Computed values

## EuMg2Au (Cmcm)
HSE06 hybrid DFT results
DOS within ~0.2 eV of E_F: 0.439 states/eV per atom
DOS spin polarization near E_F: 8.38 %
modulus of rigidity (Hill average): 20.58 GPa
Young's modulus E in the Hill approximation: 52.32 GPa
maximum spin magnetic moment on a single atom: 6.988 μB
Voigt-Reuss-Hill Poisson ratio ν_VRH: 0.271

## AlMn2Mo (Fm-3m, cubic), -3% biaxial strain in the (001) plane
r2SCAN meta-GGA results
remark: doubtful
DOS within ~0.2 eV of E_F: 0.445 states/eV per atom
average Fermi velocity: 3.273 10⁵ m/s
DOS spin polarization near E_F: -11.36 %
maximum spin magnetic moment on a single atom: 3.403 μB
E(ε) − E(0): 11.38 meV per atom
direction-averaged in-plane stress σ_ip (positive for tension): -3.965 GPa

## Ca4TeSI2 (P2/m, monoclinic), on the lattice of Ba4TeSI2
r2SCAN-L results
DOS within ~0.2 eV of E_F: 0.560 states/eV per atom

## Au2Cu2SnSb (R3m)
DFT-LDA results
DOS within ~0.2 eV of E_F: 0.342 states/eV per atom

## PbZnLa (P63mc, hexagonal)
DFT (PBEsol) results
DOS within ~0.2 eV of E_F: 0.693 states/eV per atom
modulus of rigidity (Hill average): 26.72 GPa
Young's modulus E in the Hill approximation: 69.28 GPa
C11: 105.7 GPa
C12: 38.58 GPa
C13: 51.61 GPa

## Ti2C (Cmcm)
DFT (PBEsol) results
DOS within ~0.2 eV of E_F: 0.512 states/eV per atom
Drude ħω_p (rms average over x, y and z): 3.203 eV
product of resistivity and electron mean free path, averaged over directions: 17.31 10⁻¹⁶ Ω m²

## MnRh (Pm-3m)
DFT-LDA results
DOS within ~0.2 eV of E_F: 0.767 states/eV per atom
average Fermi velocity: 4.378 10⁵ m/s
DOS spin polarization near E_F: 66.63 %
maximum spin magnetic moment on a single atom: 3.161 μB
measured: MnRh (tetragonal CuAu (L1_0) type, P4/mmm): ordered moment = 2.3 μB (for Mn, 77 K, neutron diffraction)

## Al2Cu3Ag2 (C2/m, monoclinic)
vdW-DF results
DOS within ~0.2 eV of E_F: 0.266 states/eV per atom

## AuBa2 (I4/mmm, tetragonal)
HSE06 hybrid DFT results
DOS within ~0.2 eV of E_F: 0.777 states/eV per atom
average Fermi velocity: 4.781 10⁵ m/s

## TiNbV4 (F-43m)
vdW-DF3-opt2 results
DOS within ~0.2 eV of E_F: 1.817 states/eV per atom

## InCu2Mg3 (P4/mmm, tetragonal)
r2SCAN+SOC results
DOS within ~0.2 eV of E_F: 0.312 states/eV per atom

## NbMo2Si2 (P4/mbm, tetragonal)
HSE12 results
DOS within ~0.2 eV of E_F: 0.447 states/eV per atom